The 193Ir Mössbauer spectrum of Ba4IrPt (C2/c) was studied in r2SCAN+rVV10, where its δIS (Ir, rel. to Ir metal) equals 2.97 mm/s.

Zn2Rh4MnTi (P4/mmm) was studied in DFT (r2SCAN) (remark: metallic, and in good metals electrons carry most of the heat), where its K/G equals 2.37, its longitudinal wave velocity equals 5.62 km s⁻¹, its shear wave velocity equals 2.92 km s⁻¹, its average sound velocity equals 3.27 km s⁻¹, its Debye temp. equals 407 K and its κ_min equals 1.1 W m-1 K-1.

Within DFT (r2SCAN), Er11In6Si4 (I4/mmm) is found to have a cell volume per atom of 24.4 Å³ per atom.

Within DFT (r2SCAN), Cu2YBaO5 (P4/mmm) is found to have a n(Ba 5p) per atom summed over filled states of 5.9, a barycentre of the filled part of the Ba 5p band referenced to the Fermi energy of -11.20 eV, a n(Y 4d) per atom summed over filled states of 1.2, a barycentre of the filled part of the Y 4d band referenced to the Fermi energy of -3.69 eV, a n(Cu 3d) per atom summed over filled states of 9.1 and a barycentre of the filled part of the Cu 3d band referenced to the Fermi energy of -3.28 eV.